Simulation summary

| Compound | Space group | Case | observed | Functional | Remark | Result |
|---|---|---|---|---|---|---|
| Ca2Co2SiN | Immm | ε_biax = -0.5% in the (010) plane | - | DFT (PBEsol) | - | density of states within about 0.2 eV of the Fermi level 0.520 states/eV per atom; energy relative to the unstrained cell 0.482 meV/atom; mean in-plane stress, positive in tension -0.923 GPa |
| CrSbF6 | R-3 | on the lattice of MoSbF6 | - | HSE03 | - | computed band gap 3.88 eV |
| BaPd2Zn5 | Immm | - | - | DFT (r2SCAN) | - | density of states within about 0.2 eV of the Fermi level 0.431 states/eV per atom |
| Li2CrBr4 | C2/m | ε_biax = +0.8% in the (010) plane | - | DFT (r2SCAN) | - | hole mass (harmonic mean over directions) 3.391 m_e; largest spin moment on one atom 3.786 μB; energy relative to the unstrained cell 0.292 meV/atom; mean in-plane stress, positive in tension 0.282 GPa |
| MnFe2Pt2Ni5 | P4/mmm | +0.5% uniaxial strain along [100] | - | DFT (PBEsol) | - | net magnetic moment 1.18 μB per atom |
| CdMg4Se3Te2 | Cm | - | - | HISS | - | mean electron effective mass 0.19 electron masses |
| Fe6MnGe | P4/mmm | - | - | PET-OMat-S (machine-learned potential) | - | elastic constant C44 118.1 GPa; Poisson's ratio (Hill average) 0.322; longitudinal speed of sound in a polycrystal 5.564 km/s; transverse speed of sound in a polycrystal 2.851 km/s; elastic Debye temperature 421.2 K |
| Hg2SnGeSb3P | P1 | lattice parameters set to Hg2SnGeAs3P values | - | DFT (PBEsol) | - | density of states within about 0.2 eV of the Fermi level 0.078 states/eV per atom |
| WCo | Pmma | - | - | DFT (PBEsol) | - | volume 12.7 Å³ per atom |
| Ge2HfCl7F | Cm | - | - | DFT (LDA) | doubtful: it includes the strain energy of another functional's geometry | formation energy -1.62 eV per atom |
| Chevrel-phase Mo3Te4 | - | - | - | DFT (PBEsol) | - | shear modulus (Hill average) 16.95 GPa; Young's modulus (Hill average) 44.93 GPa; elastic constant C11 71.33 GPa; elastic constant C12 26.59 GPa; elastic constant C13 33.60 GPa; elastic constant C33 57.26 GPa |
| HfPdPb | Pnma | lattice parameters set to HfCuPb values | - | DFT (PBEsol) | - | density of states within about 0.4 eV of the Fermi level 0.577 states/eV per atom |
| Rb3AgNa2Li2Te4 | Fmm2 | - | - | DFT (r2SCAN) | - | mean electron effective mass 0.30 electron masses |
| hexagonal U3O8 | - | - | - | PBEsol+SOC | - | net magnetic moment 0.13 μB per atom |
| TaZrCN | R-3m | lattice parameters set to TaNbCN values | - | AM05 | - | density of states within about 0.2 eV of the Fermi level 0.269 states/eV per atom |
| SrAuIn | Pnma | +0.75% biaxial strain in the (001) plane | - | hybrid DFT (HSE06) | - | computed band gap 0.00 eV |
| CrRh4 | I4/m | -3% biaxial strain in the (001) plane | - | DFT (PBEsol) | - | net magnetic moment 0.22 μB per atom |
| ZrFeC2 | P4/nmm | - | - | rVV10 | - | elastic constant C33 485.2 GPa; elastic constant C44 86.30 GPa; Poisson's ratio (Hill average) 0.293; longitudinal speed of sound in a polycrystal 7.616 km/s; transverse speed of sound in a polycrystal 4.124 km/s; elastic Debye temperature 626.4 K |
| VSn2O6 | P42/mnm | - | - | PET-OMat-S (machine-learned potential) | not the ground state | volume 11.8 Å³ per atom |
| TiCo2Si6 | P-3m1 | -3% biaxial strain in the (11-20) plane | - | revTPSS | - | density of states within about 0.2 eV of the Fermi level 0.355 states/eV per atom |
| Nb4Mn4Ni4Tl3Ga | P-43m | lattice parameters set to Nb4Mn4Ni4Al3Ga values | - | DFT (r2SCAN) | - | density of states within about 0.4 eV of the Fermi level 0.830 states/eV per atom |
| Mg2HfZrN4 | P2/m | - | - | hybrid DFT (HSE06) | - | computed smallest direct gap 2.123 eV; hole mass (harmonic mean over directions) 0.464 m_e; shear modulus (Hill average) 138.9 GPa; Young's modulus (Hill average) 337.1 GPa; Poisson's ratio (Hill average) 0.213; longitudinal speed of sound in a polycrystal 7.440 km/s |
| Au2CdTe2 | P21/m | - | - | PET-OMat-S (machine-learned potential) | - | volume 25.2 Å³ per atom |
| Hf3TiTa4Si4 | Amm2 | -3% strain along the [010] axis, no transverse cell relaxation | - | PET-OMat-S (machine-learned potential) | - | energy relative to the unstrained cell 18.46 meV/atom; uniaxial stress, positive in tension -11.70 GPa |
| CrNbN2 | Cm | - | - | vdW-DF-cx | - | density of states within about 0.4 eV of the Fermi level 0.302 states/eV per atom; largest spin moment on one atom 2.146 μB |
| Si5C2Ge3 | R3m | - | - | hybrid DFT (HSE06) | - | density of states within about 0.2 eV of the Fermi level 0.060 states/eV per atom |
| BiNiO3 | R-3c | - | - | RPA@r2SCAN | - | formation energy -1.04 eV per atom |
| NbAgGe2 | P4/nmm | - | - | DFT (r2SCAN) | - | elastic constant C33 185.5 GPa; elastic constant C44 60.22 GPa; Poisson's ratio (Hill average) 0.296; longitudinal speed of sound in a polycrystal 5.071 km/s; transverse speed of sound in a polycrystal 2.728 km/s; elastic Debye temperature 354.1 K |
| KTP-type RbTiPO5 | - | external pressure of 10 GPa | RbTiPO5 (Pna21) at ambient pressure: refractive index 1.8053 (single crystal, at 610.4 nm, middle principal value, 298 K) | DFT (r2SCAN) | - | lowest optical phonon at the zone centre (negative if imaginary) 39.21 cm⁻¹; mean electronic relative permittivity 3.571; long-wavelength refractive index (mean over directions) 1.890 |
| Ba2TlNbO6 | C2/m | - | - | DFT (PBEsol) | - | formation energy -2.45 eV per atom |
| PbCoS2 | P4/nmm | - | - | PET-OMat-S (machine-learned potential) | - | formation energy -0.32 eV per atom |
| Mg2Mn4Se4TeS | Cm | - | - | PET-OMat-S (machine-learned potential) | without LO-TO splitting | highest zone-center phonon frequency 306 cm⁻¹ |